Calculated properties

Ni2MnGa (I4/mmm), at 10 GPa; CHGNet 0.3.0 (machine-learned potential); V/N: 11.3 Å³ per atom
Ba$_{3}$FeTa$_{2}$O$_{9}$ (P$\bar{3}$m1, trigonal), +3% equibiaxial strain in (0001), other strain components zero; r²SCAN+rVV10 (remark: doubtful: the cells may be in different spin or electronic states, so their differences needn't come from the stated change); maximum atom-resolved spin moment: 3.640 μB; elastic strain energy: 16.80 meV atom⁻¹; average in-plane stress (tensile positive): 8.541 GPa
Al$_{2}$B$_{3}$N$_{3}$Sb$_{2}$ (R3m, rhombohedral); vdW-DF2; heat of formation: 0.08 eV atom⁻¹
CaHfPb2O6 (F-43m); r2SCAN; strong-absorption onset (α = 10 μm⁻¹): 4.046 eV; R(589 nm): 16.49 %; refractive index n (λ = 589 nm): 2.368; 589 nm extinction coefficient: 0.000; refractive index n (λ = 193 nm): 2.055; 193 nm extinction coefficient: 1.204
FePdS2 (P-6m2), -3% uniaxial strain along [0001], other dimensions held; OFR2; average DOS within approximately ±0.2 eV of the Fermi level: 0.780 states/eV per atom; mean carrier speed at the Fermi energy: 2.724 10⁵ m/s; spin polarisation near the Fermi level: -19.65 %; maximum atom-resolved spin moment: 0.744 μB
ordered Mg$_{0.5}$Cd$_{0.5}$S$_{0.875}$Se$_{0.125}$ (P3m1, trigonal); PET-OMat-S+D3(BJ) (machine-learned potential); minimum optical phonon frequency ω$_{min}$ at the Γ point (imaginary modes negative): 21.60 cm-1
Mo4Cu3 (Fmmm); EAM (force field) (remark: doubtful: it relaxed to a cell whose proportions differ from the given one's by over 8%); bulk elastic modulus: 151 GPa
TiRuSi (Pnma, orthorhombic), -3% equibiaxial strain in (001); r2SCAN; longest Ru–X distance (X = first-shell neighbor): 2.418 Å; perpendicular strain ε$_{⊥}$ along the (001) normal: 3.705 %
AgCdSbS$_{4}$ (I$\bar{4}$, tetragonal); PET-OMat-S+D3(BJ) (machine-learned potential); bulk elastic modulus: 25 GPa
D019 Fe$_{3}$Ge; HSE06; heat of formation: -0.09 eV atom⁻¹
Ta$_{4}$NbV$_{3}$Fe$_{4}$ (P2/m, monoclinic); PBEsol (remark: without LO-TO splitting); highest-frequency Γ mode without LO–TO splitting: 388 cm-1
Na$_{2}$BaSiSe$_{4}$ (I$\bar{4}$2m, tetragonal); rVV10; computed smallest direct gap: 2.062 eV
hcp krypton, at 1.5 GPa; HSE06+D3; bulk elastic modulus: 9 GPa [measured: Kr (fcc, Fm-3m) at ambient pressure: bulk modulus 3.5 GPa (low temperature)]
InBiSb$_{2}$S$_{3}$Te$_{3}$ (Pm, monoclinic); r²SCAN+D3(BJ); lattice parameter a: 7.022 Å; lattice parameter b: 4.086 Å; length of lattice vector c: 10.37 Å; calculated density: 6.041 g/cm^3; avg. NN distance r$_{NN}$: 2.756 Å
Cs$_{4}$RuO$_{4}$ (C2/m, monoclinic); r2SCAN (remark: doubtful); directionally averaged hole effective mass (harmonic mean): 3.919 m_0
ScNiAl$_{2}$ (Cmcm, orthorhombic), +1.2% [100] uniaxial strain; N12; R(589 nm): 55.43 %; refractive index n (λ = 589 nm): 2.828; 589 nm extinction coefficient: 3.275; refractive index n (λ = 193 nm): 1.088; 193 nm extinction coefficient: 2.415
Ni$_{4}$In$_{3}$Sn$_{3}$Sb$_{2}$ (R3m, rhombohedral); PBEsol; V/N: 19.7 Å³ per atom
BeSe$_{2}$ (Pnnm, orthorhombic), at 6 GPa; PBE0; computed band-gap energy: 1.55 eV
Sc3GaAl4N8 (Cm), -1% biaxial strain in the (010) plane; GW (G0W0 from r²SCAN); computed smallest direct gap: 4.522 eV
double perovskite NaBa$_{2}$O$_{6}$I; rSCAN; V/N: 14.4 Å³ per atom
PbZnTe$_{2}$ (R3m, rhombohedral), +2% equibiaxial strain in (0001); LDA; elastic strain energy: 3.711 meV atom⁻¹; average in-plane stress (tensile positive): 0.770 GPa
Na$_{3}$Ba$_{3}$As$_{2}$Bi (P$\bar{6}$2m, hexagonal); r2SCAN; heat of formation: -1.04 eV atom⁻¹
ZnTiF6 (Fm-3m); r2SCAN (remark: doubtful); electron band mass: 7.70 m_0
scheelite-type barium molybdate (I4$_{1}$/a, tetragonal), +1.5% [100] uniaxial strain; HSE06; length of lattice vector c: 12.73 Å; calculated density: 4.867 g/cm^3; avg. NN distance r$_{NN}$: 1.926 Å; minimum first-shell distance around Ba: 2.747 Å; longest Ba–X distance (X = first-shell neighbor): 2.816 Å; mean ε$_{trans}$: -0.544 % [measured: unstrained BaMoO4 (I41/a): density 4.975 g/cm³ (298 K); unstrained BaMoO4 (scheelite, I41/a): a = 5.62, c = 12.82 Å (X-ray diffraction)]